Computed values

## Ta2Sn3S6Se4 (P3m1), at 1 GPa
r²SCAN+rVV10 results
lattice constant a: 3.595 Å
unit cell dimension c: 29.70 Å
theoretical density: 6.128 g/cc
mean NN distance: 2.562 Å
smallest first-neighbour distance of tin: 2.550 Å
longest Sn bond length in the first coordination shell: 2.649 Å

## Sn2ZnSe3 (Immm)
SOGGA results
volume per atom: 23.3 Å^3/atom